Simulation summary

DD-PBE0 on HSE06 geometries run on wurtzite ZnO in P63mc, Mg on Zn's site next to a vacancy of Zn, charge -1, spin 1/2, about Cs symmetry, nucleus: O with 4 Zn at 1.96 to 1.99 Å, 3.01 Å from the atom with the most spin, mean of 2 alike finished: a_iso(¹⁷O) = -3.92 MHz, ¹⁷O dipolar hyperfine coupling T (A∥ = a_iso + 2T) = -5.95 MHz, quadrupolar coupling constant χ of oxygen-17 = -0.56 MHz, spin-up minus spin-down electron count in the atom's Voronoi cell = 0.032 electrons
PBEsol ΔSCF on r²SCAN+rVV10 geometries run on amorphous HfO2 with 6.7 OH per nm², N atom (in C8H25N4Zr; bonded to H, 2 C and Zr; donating an H bond to O) of reacted Zr(NMe2)4 (turned into C8H25N4Zr (with H from the slab, on Hf and O)), coverage 0.84 per nm² (remark: its lab check passed, but had no case like this; one small patch, and a learned potential made the glass; other products may be lower) finished: N 1s BE (vs. E_vac of the adsorbate-free surface, one-point calibration to experiment) = 404.31 eV
r2SCAN meta-GGA run on amorphous InGaZnO4 of low density (5.24 g/cm³), O atom (bonded to 1 In, 1 Ga and 1 Zn; 2.85 Å from the defect) at an O vacancy holding one H (charge +1; as H on metal; the missing O was bonded to 1 In, 1 Ga and 1 Zn; nearest metals Ga at 1.6 Å, Zn at 2.1 Å, In at 2.5 Å, Zn at 3.0 Å and In at 3.6 Å) (remark: not checked against measurements; a learned potential made the glass; without the cell's charged background, about 0.2 eV higher per unit of positive charge; with the core hole its sign may differ) finished: ΔE_B(O 1s, initial state) with respect to the pristine-film O average = 0.03 eV, initial-state contribution to the O 1s binding energy shift, referenced to the same atom with no defect present = 0.20 eV
HSE06 ΔSCF on r²SCAN+rVV10 geometries run on clean Si(100)-p(2×2) surface with asymmetric dimers, N atom (in C6H18N3Sn; bonded to 2 C and Sn) of reacted Sn(NMe2)4 (split into C6H18N3Sn (on Si) and C2H6N (on Si)), at a coverage of 0.85/nm² (remark: its lab check passed, but had no case like this; other products may be lower) finished: N 1s BE (vs. E_vac of the adsorbate-free surface, one-point calibration to experiment) = 403.10 eV
r²SCAN+rVV10 run on amorphous SiO₂ with 4.1 OH groups/nm², Ga atom (in C2H5Ga; bonded to C, and to 2 O of the surface) of the adsorbed product of the step O-H* + O-GaEt2* → (O)2GaEt* + C2H6 (earlier: GaEt3 binds at O-H and loses Et as C2H6), at a coverage of 0.69/nm² (remark: one small patch, and a learned potential made the glass; the surface is metastable, as it has a lower form; the product may have lower forms) finished: Ga–C bond length = 1.93 Å, closest Ga–O contact distance to the surface = 1.79 Å, longest Ga–O(surf) bond length = 1.80 Å, z coordinate relative to the highest non-hydrogen atom of the slab without adsorbate = 0.1 Å
r²SCAN + defect scattering theory run on Ru in P6₃/mmc, Sb(Ru) center finished: average residual resistivity per at.% over crystal directions, dilute limit = 8.34 μΩ cm per at.%, a-axis residual resistivity per atomic percent in the dilute limit = 8.92 μΩ cm per at.%, c-axis residual resistivity per atomic percent in the dilute limit = 7.19 μΩ cm per at.%
r2SCAN meta-GGA run on Mo(110), with half a layer of O in threefold hollows (2×1), one impact of a neutral 25 eV Ar atom, incident along the normal, aimed at a point 0.1 Å from the highest Mo atom, on a line that passes 1.77 Å from O 1.1 Å above the top and 1.78 Å from O 1.1 Å above the top, slab at 0 K, at the moment of the greatest force on the projectile (remark: not checked against measurements; one trajectory, not a mean) finished: relative potential energy (reference: substrate at rest, projectile far from the surface) = 17.37 eV
r²SCAN+rVV10 run on monoclinic Hf₀.₅Zr₀.₅O₂ of space group P21/c doped with Al (12.5% of cation sites) and Ce (6.25% of cation sites), compensated by vacancies on 3.12% of O sites, fully relaxed Hf₁₃Zr₁₃Al₄Ce₂O₆₂ supercell, one special quasi-random structure finished: monoclinic cell angle = 98.9 °, volume/cation = 34.30 Å³
PBEsol ΔSCF on r²SCAN+rVV10 geometries run on amorphous Al₂O₃ with 7.2 OH groups/nm², surface O atom (bonded to 3 Al, and to Al of the adsorbate; 1.6 Å below the adsorbate-free surface's top heavy atom) beside reacted AlMe3 (split into C2H6Al (on O) and CH3 (on Al)), at a coverage of 0.90/nm² (remark: its lab check passed, but had no case like this; one small patch, and a learned potential made the glass; the surface is metastable, as it has a lower form; other products may be lower) finished: O 1s BE (vs. E_vac of the adsorbate-free surface, one-point calibration to experiment) = 536.24 eV, O 1s BE shift from the substrate signal = 0.20 eV
transition-state theory on ωB97M(2)//PBE0-D3(BJ) run on gas-phase reaction Al(tBu)3 + HF → Al(tBu)2F + isobutane (remark: not checked against measurements; the reactants first form a complex; the barrier from the reactants' complex may be much higher) finished: log10 of the pseudo-first-order rate constant in s⁻¹ at 100 Pa of co-reactant and 200 °C = 5.2, log10 of the pseudo-first-order rate constant in s⁻¹ at 100 Pa of co-reactant and 300 °C = 4.8, log10 of the pseudo-first-order rate constant in s⁻¹ at 100 Pa of co-reactant and 400 °C = 4.5